Simulation summary

Calculations on rhombohedral Ti2CN (space group No. 166) (under +2.25% shear between [0001] and [11-20]) with DFT-PBEsol yield a calculated electronic band gap of 0.00 eV.